DFT results

r²SCAN run on amorphous InGaZnO4 of low density (5.24 g/cm³), O atom (bonded to 2 In and 1 Zn; 2.58 Å from the defect) at an O vacancy holding one H (charge -1; as H on metal; the missing O was bonded to 1 In, 1 Ga and 1 Zn; nearest metals Ga at 1.7 Å, Zn at 1.9 Å, Zn at 2.9 Å, In at 3.2 Å and In at 3.6 Å) (remark: such values missed their lab check; a learned potential made the glass; it may ionize in a larger cell; metals trap two of the electrons, and in HSE06 such forms are almost never as stable as charge +1; the sign means little, as η is near 1) finished: nuclear quadrupole coupling constant C_Q of ¹⁷O = -4.69 MHz, electric field gradient asymmetry parameter = 0.91